Simulation summary

Compound	Symmetry	System	Method	Remark	Result	experiment
CsNiBr3	P63/mmc	(11-20) surface, 11.1 Å film	SevenNet-l3i5+D3(BJ) (machine-learned potential)	-	surface energy 0.24 J/m2	-
Ta2Nb7	C2/m	-	GGA-PBEsol	-	bulk modulus 188 GPa	-
yttrium orthovanadate (YVO₄)	Cmcm	Ca at the Y position (Ca_Y), 25% Ca substitution	GGA-PBEsol	-	theoretical widest gap near the Fermi level 3.395 eV; theoretical gap between filled and empty levels 0.000 eV	undoped YVO4 (I41/amd): optical gap 4.0 eV (absorption edge, approximate)
wolframite-type indium niobate	-	Lu at the Nb position (Lu_Nb), 1 of 4 replaced	GGA-PBEsol	-	substitution energy 3.45 eV	-
GaIr₂W(110) slab	P4/mmm	8.0 Å slab	GGA-PBEsol	-	work function 4.88 eV	-
Sc₂AsSe	R3̄m	-	MACE-MPA-0 (machine-learned potential)	without LO-TO splitting	highest zone-center phonon 211 cm-1	-
Sc3GaN4	Cmmm	-	HSE	-	theoretical widest gap near the Fermi level 1.593 eV; theoretical gap between filled and empty levels 1.593 eV	-
GaAg₂SrS₄(100) slab	I4̄2m	13.5 Å slab	HISS	-	work function 6.71 eV	-
Ta₄LaO₁₂	Im3̄m	neutral H interstitial (Hᵢ), supercell of 34 atoms	HISS	-	density of states within about 0.4 eV of the Fermi level 0.244 states/eV per atom	-
1T-zirconium ditelluride	-	Sr at the Zr position (Sr_Zr), 1 of 9 replaced	r2SCAN+rVV10	-	substitution energy 0.79 eV	-
Sn₂Fe₃Ge	P6/mmm	-	GGA-PBEsol	not the ground state	density of states within about 0.4 eV of the Fermi level 0.895 states/eV per atom; spin polarisation near the Fermi level -42.92 %; largest spin moment on one atom 1.587 μB	-
PtCaAs(112̄0) slab	P6̄m2	4.2 Å slab	GGA-PBEsol	-	surface energy 1.03 J/m2	-
NiPdSb	F4̄3m	-	r²SCAN	-	lattice constant a 5.896 Å; density 9.298 g/cm³; mean distance to the nearest neighbour 2.553 Å; shortest distance between two atoms 2.553 Å	-
Sn₂InPd₂RhY₃(010) slab	Amm2	13.3 Å slab	SOGGA	-	work function 3.37 eV	-
CuWTi₂(110) slab	P4/mmm	8.9 Å slab	vdW-DF2	doubtful: it includes the strain energy of another functional's geometry	surface energy 1.96 J/m2	-
Sn₃Y₁₀As₃	P6̄2m	neutral Sn on the As site (Sn_As), 32-atom simulation cell, with respect to the elemental phases	LDA	doubtful: it includes the strain energy of another functional's geometry	formation energy 0.62 eV	-
ZnMg₅	Pmmm	Ag at the Zn position (Ag_Zn), 1 of 12 replaced	optB88-vdW	-	density of states within about 0.4 eV of the Fermi level 0.361 states/eV per atom	-
La₅As₄S	Fmmm	Bi at the As position (Bi_As) (site 1 of 2), 1 of 12 replaced	GGA-PBEsol	-	density of states within about 0.4 eV of the Fermi level 0.259 states/eV per atom	-
MoTaSe₃Te	Pmm2	neutral vacancy on the Te sublattice (V_Te), 24-atom simulation cell, with respect to the elemental phases	OFR2	doubtful: it includes the strain energy of another functional's geometry	formation energy 2.25 eV	-
NbZr₂Se₆	C2/m	2D slab, 1 monolayer	LDA	-	work function 5.46 eV	-
MnFe2PdNi2	-	(110) film, about 7 Å thick	GGA-PBEsol	-	lattice constant a 3.686 Å; lattice constant b 10.53 Å; mean distance to the nearest neighbour 2.441 Å; height between the outermost atoms 6.138 Å	-
In₆P₂As₃Sb(110) slab	P2/m	3.4 Å slab	LDA	-	electron affinity 4.69 eV	-
Al₄AgAu₃La₂	P4̄m2	-	r2SCAN+SOC	-	density of states within about 0.4 eV of the Fermi level 0.498 states/eV per atom	-
Co3Ni5Ge8	Pm	-	r2SCAN-L	-	density of states within about 0.4 eV of the Fermi level 0.393 states/eV per atom	-